Calculated properties

With HSE06 hybrid DFT, we obtain for ScMo(BO3)2 (R-3) a formation energy from the elements of -2.6 eV/atom.
With HSE06 hybrid DFT, we obtain for NaCu2SiS2F3 (P-4) a net spin moment of 0.0 Bohr magnetons per atom.
Calculations on Sr2Hf7O16 (R-3) with r2SCAN meta-GGA yield an energy released on reacting with solid Si of 0.00 eV per Si atom and a mass of Si taken up in step 1 relative to initial sample mass of 0.0 %.
Calculations on the (10-1) surface of K5CuO4 (P-1) with r²SCAN+U yield a specific surface energy of 0.3 J/m^2.
Calculations on NbZnSi (Cmcm) with r²SCAN+D4 yield a net spin moment of 0.0 Bohr magnetons per atom.
With HSE06 hybrid DFT, we obtain for MgGaSiAs3 (Cc) a theoretical bandgap of 1.8 eV.
With r²SCAN+rVV10, we obtain for the (11-23) surface of K2HgCdSb2 (P-6m2) a specific surface energy of 0.5 J/m^2.
Calculations on HfAl4C4 (P-3m1) with r2SCAN meta-GGA yield a calculated density of 5.28 g cm⁻³, a decomposition energy ΔE_d (compound minus competing phases) of 15 meV/atom and a cohesive energy per atom of 6.09 eV/atom.
With DFT (PBEsol), we obtain for CuBeAuSiTe4 (I-4) (temperature: 300) a largest eigenvalue of the κ_l tensor at 300 K (Peierls–Boltzmann equation, DFT-PBEsol) of 2.69 W/m·K, a PBEsol-BTE mean phonon thermal conductivity at 300 K neglecting phonon-isotope scattering of 2.48 W/m·K, a relative contribution of four-phonon processes to the scattering of heat-carrying modes at 300 K, from the Boltzmann transport equation with the PBEsol functional of 18.6 %, a thermal-conductivity-weighted median phonon mean free path Λ_50 at 300 K (Boltzmann transport, PBEsol) of 74.7 nm, a κ_lat (a axis, 300 K, PBEsol BTE) of 2.69 W/m·K and a PBEsol phonon thermal conductivity in the b direction at 300 K from Boltzmann transport theory of 2.69 W/m·K.
With phonons at Γ and the response to a field (r²SCAN), we obtain for GaAl3As4 (P-43m) a static relative permittivity supplied to AMSET of 11.0 and an effective polar phonon energy of 44 meV.
With r²SCAN, from the Fermi surface, we obtain for Ca3WN3 (Cmcm) a mean intraband plasma frequency of 1.76 eV.
Calculations on La3ThO5N (P-3m1) with HSE06 hybrid DFT (remark: without LO-TO splitting) yield a highest optical phonon frequency at Γ of 608 cm⁻¹.
With r²SCAN+rVV10, we obtain for Be2B3C2N7 (P1) an indirect-exciton binding energy E_b with phonon screening included of 0.2881 eV, an E_B of the lowest-lying exciton with ionic screening included of 0.2881 eV, a radius a_X of the lowest-lying exciton (lattice polarisation included) of 4.2 Å, a relative reduction in binding energy of the lowest exciton (direct or indirect) due to ionic screening of 33 % and a 90th-percentile phonon energy weighted by contribution to ionic screening of 199 meV.
With DD-r²SCANH, we obtain for lithium calcium phosphate (P31c) a theoretical bandgap of 9.2 eV.
With r²SCAN+rVV10, we obtain for WMoTeSe3 (Pmn21) a calculated density of 8.13 g cm⁻³, a decomposition energy ΔE_d (compound minus competing phases) of 21 meV/atom and a cohesive energy per atom of 4.72 eV/atom.
With r²SCAN+rVV10, we obtain for Cd4Zn3Be13Te20 (P-4m2) a net spin moment of 0.0 Bohr magnetons per atom.